Q: What does r²SCAN+rVV10 give for atomic H/Pt(111), clean surface (0.94 adsorbates per nm²) (remark: the program warned about an electronic state)?
A: The shortest interfacial H-Pt bond, adsorbate H to substrate Pt is 1.85 angstrom.